a-InZnO (In:Zn = 2:1), In atom (bonded to 4 O; 3.47 Å from the defect) at interstitial H (charge -1; as H on metal; nearest metals In at 1.8 Å, In at 1.8 Å, In at 3.2 Å, In at 3.5 Å and In at 3.6 Å) by r²SCAN (remark: not checked against measurements; a learned potential made the glass; usually not the lowest form at this charge; includes a lasting rearrangement of the glass; without the cell's charged background, about 0.2 eV higher per unit of positive charge; with the core hole its sign may differ) → initial-state In 1s binding-energy shift (relative to its element's mean in the defect-free film) -0.01 eV, initial-state In 1s binding-energy shift (relative to the same atom without the defect) -0.17 eV